DFT results

Within HSE06, K<sub>2</sub>Ag<sub>2</sub>ZrS<sub>4</sub> (C222) is found to have a calculated E<sub>g</sub> of 2.9 eV. Within LDA, Ga2Al2SbP3 (Pm) is found to have a mean atomic volume of 22 Å³/atom. Within r2SCAN, a neutral vacancy on the gold sublattice in Pd<sub>5</sub>AuIn<sub>4</sub> (P4/mmm) (40-atom cell) is found to have an average nearest-neighbor outward relaxation at the defect site of -0.043 Å and a max. displacement of host atoms of 0.075 Å. A neutral Te vacancy (site 1 of 6) in CdHg5Te6 (P1) (24-atom cell) was studied in r2SCAN, where its average nearest-neighbor outward relaxation at the defect site equals -0.444 Å and its max. displacement of host atoms equals 3.476 Å. Bi substituting for Sb (6-fold site) in YPd6Sb4 (P-6m2) (1 in 12) was studied in PBEsol, where its substitution energy E<sub>sub</sub> equals 0.6 eV. Ba2Al3GaO8 (P3) was studied in PBEsol, where its largest normal-mode wavenumber at the simulation cell's Brillouin-zone center equals 945.0 1/cm. Cu4Zn2Sn2CSe7 (Cm) (middle pair) was studied in mBEEF (remark: doubtful: it includes the strain energy of another functional's geometry), where its pair binding energy (negative = bound) equals 0.138 eV. Zr2InAl (P4/mmm) was studied in HISS, where its calculated E<sub>g</sub> equals 0.0 eV. Hafnium on the vanadium site (next to 2 Ti, 3 V and 9 W) in Ti<sub>2</sub>V<sub>5</sub>W<sub>5</sub> (P3m1) (1 in 15) was studied in HSE06, where its substitution energy E<sub>sub</sub> equals 0.5 eV. Sulfur on the oxygen site (site 2 of 3) in tellurium dioxide (Ima2) (1 in 32) was studied in PBEsol, where its substitution energy E<sub>sub</sub> equals 2.6 eV. Within PBEsol, a (0 1 0)-oriented Ti<sub>2</sub>NbMo<sub>3</sub> surface (Amm2) (4.4 Å film) is found to have a vacuum work function of 4.4 eV. VFeF<sub>6</sub> (R-3) was studied in PBEsol, where its DOS within ~0.4 eV of E<sub>F</sub> equals 0.534 states/eV per atom, its spin polarisation near the Fermi level equals -100 % and its largest on-site spin moment equals 3.762 μB. GaTaO4 (Pnc2) was studied in HSE06, where its a equals 4.935 Å, its lattice parameter b equals 4.637 Å and its lattice parameter c equals 5.578 Å. Within BEEF-vdW, HfTiSiGeO8 (Imm2) is found to have a CBM effective mass of 0.89 m_e. Within PBEsol, a film with its surfaces parallel to the (110) planes of Hf<sub>3</sub>RuPd<sub>2</sub> (about 9 Å thick, with Pt for the outermost Pd) is found to have a DOS within ~0.2 eV of E<sub>F</sub> of 0.783 states/eV per atom. A neutral Al vacancy (site 1 of 2) in AlGaN2 (P3m1) (32-atom cell, from the pure elements) was studied in PET-OMat-S (machine-learned potential), where its ΔE<sub>f</sub> equals 8.7 eV.